Computed values

Y3GeC [Cmcm]
functional: r2SCAN
magnetic moment per atom: 0.25 Bohr magnetons per atom

TaRuPt2 [I4/mmm]
functional: r2SCAN
magnetic moment per atom: 0.28 Bohr magnetons per atom

CSe2TaV [#156]
functional: r2SCAN+rVV10
magnetic moment per atom: 0.00 Bohr magnetons per atom

Al4V5 [#139]
functional: r2SCAN
magnetic moment per atom: 0.00 Bohr magnetons per atom

CeRbSeTe [#160]
functional: r2SCAN+rVV10
magnetic moment per atom: 0.00 Bohr magnetons per atom

CaCo4Ga8 [#139]
functional: r2SCAN
magnetic moment per atom: 0.00 Bohr magnetons per atom

CoNi4Ti5 [#123]
functional: r2SCAN
magnetic moment per atom: 0.11 Bohr magnetons per atom

Mn2Sb3 [R-3c]
functional: r2SCAN
magnetic moment per atom: 0.00 Bohr magnetons per atom

Al3CrSc3Si2 [#189]
functional: r2SCAN
magnetic moment per atom: 0.00 Bohr magnetons per atom

Br2Pa2S [#166]
functional: r2SCAN+rVV10
magnetic moment per atom: 0.00 Bohr magnetons per atom

As2O6PuRb2 [#164]
functional: r2SCAN+U
magnetic moment per atom: 0.00 Bohr magnetons per atom

PuNb2O8 [C2/m]
functional: r2SCAN
magnetic moment per atom: 0.18 Bohr magnetons per atom

Sc3Mg [P63/mmc]
functional: r2SCAN
magnetic moment per atom: 0.44 Bohr magnetons per atom

Cs2LaNp3O12 [R-3m]
functional: r2SCAN
magnetic moment per atom: 0.03 Bohr magnetons per atom

Hf2InTi [#123]
functional: r2SCAN
magnetic moment per atom: 0.00 Bohr magnetons per atom

GdKSe4Si [#4]
functional: r2SCAN+rVV10
magnetic moment per atom: 0.00 Bohr magnetons per atom